First-principles data

At the PBEsol level, HgCd3S4 (P-4m2) shows a mass density of 5.533 g/cm3, a mean nearest-neighbour (NN) spacing of 2.529 Å, a length of lattice vector a of 4.139 Å, a c lattice constant of 11.67 Å and a mean distance between the cadmium site and the 4 closest atoms of 2.527 Å. According to r2SCAN, Ga8P7As (P3m1) has a lowest ω_opt(Γ) (< 0 if imaginary) of 38.81 cm^-1, an orientation-averaged phonon thermal conductivity at 300 K of 57.52 W/m·K, a 300 K lattice thermal conductivity (LTC) transverse to the c axis of 65.97 W/m·K, a κL along the c axis at 300 K of 40.60 W/m·K and a mean κ_lat of the monoisotopic crystal at T = 300 K of 60.57 W/m·K. At the HSE06 level, Ti3MoC3N (Amm2) shows a density of states within about 0.2 eV of the Fermi energy of 0.320 states/eV per atom. According to rev-vdW-DF2, pyrite-type PtSb2 (Pa-3) has a density of states within about 0.4 eV of the Fermi energy of 0.206 states/eV per atom. According to PET-OMat-S (machine-learned potential), GaSe (Pnnm) has a ΔEf of -0.50 eV/atom. In experiments on GaSe (phase not stated), the formation enthalpy is -38.5 kcal/mol (298 K). At the AM05 level, TiSi (Cmcm) shows a calculated bandgap energy of 0.00 eV. Experimentally, TiSi (Pnma) has a band gap of 0 eV (metallic, no gap). According to vdW-DF2, RuWCN (I41md) has a ΔEf of 0.34 eV/atom. At the RPA@r²SCAN level, BS (Fmm2) shows a ΔEf of -0.59 eV/atom. According to LDA, Sc2GeN (P63/mmc) has an atomic volume of 14.6 Å³/atom. At the r2SCAN level, LiBaP (P-6m2) (remark: doubtful) shows a direction-averaged optical dielectric constant of 7.676 and a static refractive index n(0) averaged over directions of 2.771. At the PBEsol level, CsSnFBr2 (P21/m) (at 1.5 GPa) (remark: without LO-TO splitting) shows a highest-frequency Γ mode without LO–TO splitting of 424 cm^-1. At the rVV10 level, Zr3S2Se2Te2 (C2/m) shows a ΔEf of -1.27 eV/atom. According to r²SCAN+D3(BJ)-ATM, Li2Ca4PNSe2 (I4/mmm) has a hole conductivity effective mass (directional harmonic mean) of 0.435 mₑ and a frequency of the highest optical mode at Γ in the computed cell of 720.1 cm^-1. According to SevenNet-0 (machine-learned potential), Zr3Mo2 (R-3m) has a ΔEf of -0.08 eV/atom. According to GFN1-xTB (tight binding), Nb2S (P4/nmm) (remark: doubtful: it relaxed to a cell whose proportions differ from the given one's by over 8%) has a calculated bandgap energy of 0.00 eV. According to r2SCAN, LaPtAsO6 (P312) has a hole conductivity effective mass (directional harmonic mean) of 2.789 mₑ.